Within GGA-PBEsol, La2ScAlO6 (P4/mmm) (at 7.5 GPa) (remark: doubtful: two programs disagree under PBEsol) is found to have a lowest optical-branch frequency at the BZ center (negative for an imaginary mode) of -139.5 cm⁻¹.